Calculated properties

GGA-PBEsol gives the point defect V(Ge) (q = 0) (next to 5 Ge, 3 Mo and 2 W) in WMoGe₄ in Cmmm, no. 65 (relative to the pure elements, supercell of 36 atoms) an energy of formation of 1.77 eV. DFT-LDA predicts that the point defect Ta(Hf) (q = 0) in HfTaC₂ in R-3m, no. 166 (relative to the pure elements, supercell of 28 atoms) (remark: doubtful: it includes the strain energy of another functional's geometry) has an energy of formation of 1.02 eV. PET-OMAD-S (machine-learned potential) gives the point defect V(Ga) (q = 0) (3-fold site) in LaPdGa₅ in P4/mmm, no. 123 (relative to the pure elements, supercell of 28 atoms) an energy of formation of 0.70 eV. SevenNet-0 (machine-learned potential) gives the point defect Sc(Mg) (q = 0) in MgScPd₆ in P4/mmm, no. 123 (relative to the pure elements, supercell of 32 atoms) an energy of formation of -1.62 eV. GGA-PBEsol predicts that a neutral Zr vacancy (13-fold site) in Hf3ZrO in P1 (30-atom cell, from the pure elements) has an energy of formation of 2.89 eV. r2SCAN meta-GGA predicts that the point defect V(Hf) (q = 0) (site 1 of 3) in Hf₃ZrC₂N₂ in P4mm, no. 99 (relative to the pure elements, supercell of 32 atoms) (remark: doubtful) has an energy of formation of 7.03 eV. r2SCAN meta-GGA predicts that the point defect Pd(Ag) (q = 0) in FePd₉Ag₂ in P4/mmm, no. 123 (relative to the pure elements, supercell of 24 atoms) has an energy of formation of -0.02 eV. r2SCAN+rVV10 gives the point defect Arᵢ (q = 0) in Ca₅P₃H in P6₃/mcm, no. 193 (relative to the pure elements, supercell of 36 atoms) an energy of formation of 3.70 eV.